Calculated properties

InZnPt, (110)-oriented film, ≈11 Å thick, In → Al substitution at the outermost In sites
functional: HSE06 hybrid DFT
remark: doubtful: the k-mesh, or the interpolation on it, may be too coarse
work function: 4.3 eV

AlGa3P4 [P3m1], neutral gallium-on-phosphorus antisite defect (site 3 of 8), supercell size: 48 atoms, reference: pure elements
functional: vdW-DF2
remark: doubtful: it includes the strain energy of another functional's geometry
defect formation energy: 2.5 eV

Ge11C [C2]
functional: PET-MAD-S 1.6 (machine-learned potential)
energy of formation: 0.4 eV per atom

RhIrMg4Ge2 [P-6m2], (11-20)-oriented surface, 6.4-Å-thick slab
functional: DFT (PBEsol)
theoretical band gap: 0.0 eV

β-GaCo, arsenic atom occupying a cobalt lattice site, 1 of 16 replaced
functional: r2SCAN meta-GGA
remark: doubtful: the cells may be in different spin or electronic states, so their differences needn't come from the stated change
change in volume per atom: 4.939 %

Al4NiPtRu2 [P4/mmm], (110)-oriented surface, 10.6-Å-thick slab
functional: r2SCAN meta-GGA
surface energy: 2.0 J/m²

VSiO3 [C2/c], (001)-oriented surface, 9.9-Å-thick slab
functional: HSE06 hybrid DFT
remark: not the ground state
theoretical band gap: 0.2 eV

Y2Se3 (yttrium(III) selenide) [R-3c], (10-11)-oriented surface, 11.7-Å-thick slab
functional: DFT (PBEsol)
ionization potential: 5.5 eV

GaCu2RhSc4 [R-3m], (10-10)-oriented surface, 4.0-Å-thick slab
functional: DFT (PBEsol)
surface energy: 1.6 J/m²

Rh2W [Pnma], (010)-oriented surface, 8.7-Å-thick slab
functional: r2SCAN meta-GGA
density of states within about 0.2 eV of the Fermi level: 0.918 states/eV per atom

Co4WNb [F-43m]
functional: PBEsol+DMFT
largest lasting moment of a d shell in the paramagnet: 0.324 μB
largest instantaneous moment of a d shell: 1.744 μB
mass enhancement of the quasiparticles: 1.419

NiPdCo2 [P-6m2]
functional: EAM (force field)
bulk modulus: 163 GPa

BaMgPF [P4/nmm], (101) surface, 7.8 Å film
functional: DFT (PBEsol)
ionization potential: 4.5 eV

Hf5N4 [I4/m], (100)-oriented surface, 14.2-Å-thick slab
functional: r2SCAN+D3(BJ)
density of states within about 0.2 eV of the Fermi level: 0.446 states/eV per atom

V3Mo3Sb2 [R32], (10-10) surface, 8.1 Å film
functional: DFT-LDA
work function: 4.4 eV

PbAg2Br4 [C2/m], chlorine atom occupying a bromine lattice site (2-fold site), 1 of 16 replaced
functional: r2SCAN meta-GGA
substitution energy: -0.2 eV

Mo2V2S7Te [P3m1], neutral Te-on-S antisite (site 6 of 7), 36-atom cell, from the pure elements
functional: rVV10
defect formation energy: 1.1 eV

Ni2PdFeMn2 [P4mm], (110)-oriented surface, 5.8-Å-thick slab
functional: HSE06 hybrid DFT
largest spin moment on one atom: 4.399 μB

TiLi2Cs2O4 [P-1]
functional: DD-r2SCANH
theoretical widest gap near the Fermi level: 7.227 eV
theoretical gap between filled and empty levels: 7.227 eV

AuPd5 [Cmmm], (100)-oriented surface, 7.8-Å-thick slab
functional: PET-OMat-S (machine-learned potential)
surface energy: 1.4 J/m²

L12 Cu3Au, palladium atom occupying a gold lattice site, 1 of 8 replaced
functional: DFT (PBEsol)
remark: doubtful
substitution energy: -0.4 eV

Sc5Si3 [I4/mcm]
functional: DFT (PBEsol)
volume: 19 Å³ per atom

LaAcRb2S4 [P2/m], phosphorus atom occupying a sulfur lattice site (next to 2 Ac, 1 La and 3 Rb), 1 of 16 replaced
functional: optB88-vdW
remark: doubtful: the result may have an error that comes from the set-up or the analysis
largest spin moment on one atom: 0.301 μB

SnGa2Au2Sr, (11-20)-oriented film, ≈9 Å thick, Au → Ag substitution at the outermost Au sites
functional: DFT (PBEsol)
mean distance to the nearest neighbour: 2.767 Å
height between the outermost atoms: 6.908 Å
distance from a replaced site to the nearest atom of the rest of the film: 2.602 Å